First-principles data

1. CF$_2$ adsorbate on the unpassivated Ta-terminated θ-TaN(0001) surface, associative (non-dissociative) adsorption at 1.12 nm⁻²: rev-vdW-DF2 (remark: the surface is metastable, as it has a lower form; at best metastable, as a reacted form is lower in r2SCAN+rVV10) length of the shortest adsorbate-to-surface C-Ta bond 2.09 angstrom